| compound | space group | method | remark | Debye velocity vD [km/s] | maximum sound velocity over all directions [km/s] | min. single-crystal sound speed (all directions) [km/s] | longitudinal acoustic impedance of the polycrystalline aggregate [MRayl] | Cahill–Watson–Pohl κL,min at T = 300 K [W/m·K] |
|---|---|---|---|---|---|---|---|---|
| Rb2TaAgPo4 | C2 | r²SCAN+rVV10 | - | 0.97 | 2.50 | 0.34 | 12.8 | 0.18 |
| NaClF2 | P3121 | r²SCAN | - | 1.59 | 4.12 | 0.83 | 8.8 | 0.55 |
| TiNiP | Pnma | r²SCAN+rVV10 | metallic, and in good metals electrons carry most of the heat | 4.65 | 7.85 | 3.86 | 47.0 | 1.31 |
| Cs2KZn3As3 | P-62m | r²SCAN+rVV10 | - | 2.37 | 4.54 | 1.68 | 17.5 | 0.47 |